With HSE06 on r2SCAN geometries, we obtain for an O vacancy holding one H (charge 0; as H on metal; the missing O was bonded to 3 In; nearest metals In at 2.3 Å, In at 2.3 Å, In at 3.0 Å, Zn at 3.2 Å and Ga at 3.2 Å) in low-density amorphous InGaZnO₄ (4.75 g/cm³) (remark: not checked against measurements; a learned potential made the glass; this form is never the stable one in HSE06) an In, Ga and H hyperfine-induced ESR width (SD of the full spectrum about its centre) of 594.6 mT, a standard deviation of the full EPR spectrum due to In, Ga and H hyperfine splittings excluding the largest-contributing nucleus of 11.3 mT and an unpaired-spin participation ratio relative to the cell size (about 170 atoms) of 0.025.
Calculations on an O vacancy holding one H (charge 0; with one electron trapped on metals) in indium zinc oxide (amorphous, 2 In per 1 Zn) with LAK on r2SCAN geometries (remark: not checked against measurements; a learned potential made the glass; such forms are almost never the stable ones; most sites may ionize in a larger cell; some sites aren't minima in HSE06; some sites ionize in HSE06; some sites have a separate and much higher structure than the next lower charge's) yield a standard deviation of the full EPR spectrum due to In, Ga and H hyperfine coupling, averaged over 11 sites of 310.6 mT, a square root of the second central moment of the full In, Ga and H EPR hyperfine pattern, minimum over 11 sites of 161.4 mT, a standard deviation σ of the entire electron paramagnetic resonance spectrum due to indium, gallium and hydrogen hyperfine splittings, largest of 11 sites of 525.7 mT and a standard deviation (1σ) across 11 sites of the overall rms ESR linewidth from In, Ga and H hyperfine coupling of 121.6 mT.
With r2SCAN, we obtain for an O vacancy holding one H (charge 0; as H on metal; the missing O was bonded to 3 In; nearest metals In at 2.1 Å, In at 2.2 Å, In at 2.8 Å, In at 3.5 Å and Zn at 3.6 Å) in indium zinc oxide (amorphous, 1 In per 5 Zn) (remark: not checked against measurements; a learned potential made the glass; it may ionize in a larger cell; this form is never the stable one in HSE06) an In, Ga and H hyperfine-induced ESR width (SD of the full spectrum about its centre) of 640.2 mT, a standard deviation of the full EPR spectrum due to In, Ga and H hyperfine splittings excluding the largest-contributing nucleus of 5.8 mT and an unpaired-spin participation ratio relative to the cell size (about 150 atoms) of 0.033.
With HSE06 on r2SCAN geometries, we obtain for an O vacancy holding one H (charge 0; as H on metal; the missing O was bonded to 2 Ga and 1 Zn; nearest metals Ga at 2.0 Å, Zn at 2.0 Å, Ga at 2.1 Å, Ga at 3.4 Å and Zn at 3.9 Å) in In-Ga-Zn oxide (amorphous, 1:3:2 metal atomic ratio) (remark: not checked against measurements; a learned potential made the glass; this form is never the stable one in HSE06) an In, Ga and H hyperfine-induced ESR width (SD of the full spectrum about its centre) of 160.5 mT, a standard deviation of the full EPR spectrum due to In, Ga and H hyperfine splittings excluding the largest-contributing nucleus of 18.7 mT and an unpaired-spin participation ratio relative to the cell size (about 170 atoms) of 0.016.
With HSE06 on r2SCAN geometries, we obtain for an O vacancy holding one H (charge 0; as H on metal; the missing O was bonded to 2 In and 2 Zn; nearest metals In at 1.6 Å, In at 2.1 Å, Zn at 2.3 Å, Zn at 3.1 Å and Zn at 3.5 Å) in amorphous In-Ga-Zn oxide (In:Ga:Zn = 5:1:6) (remark: not checked against measurements; a learned potential made the glass; it may ionize in a larger cell; this form is never the stable one in HSE06) an In, Ga and H hyperfine-induced ESR width (SD of the full spectrum about its centre) of 771.9 mT, a standard deviation of the full EPR spectrum due to In, Ga and H hyperfine splittings excluding the largest-contributing nucleus of 9.9 mT and an unpaired-spin participation ratio relative to the cell size (about 160 atoms) of 0.022.
With HSE06 on r2SCAN geometries, we obtain for an O vacancy holding one H (charge 0; as H on metal; the missing O was bonded to 2 Ga and 1 Zn; nearest metals Ga at 1.9 Å, Ga at 2.0 Å, Zn at 3.4 Å, Ga at 3.7 Å and Ga at 3.7 Å) in amorphous Ga-Zn oxide (Ga:Zn = 1:1) (remark: not checked against measurements; a learned potential made the glass; this form is never the stable one in HSE06) an In, Ga and H hyperfine-induced ESR width (SD of the full spectrum about its centre) of 1.8 mT, a standard deviation of the full EPR spectrum due to In, Ga and H hyperfine splittings excluding the largest-contributing nucleus of 1.3 mT and an unpaired-spin participation ratio relative to the cell size (about 160 atoms) of 0.031.